DFT results

Fe2Co4InSb [R-3m] was studied in PBE, where its incompressibility equals 156 GPa.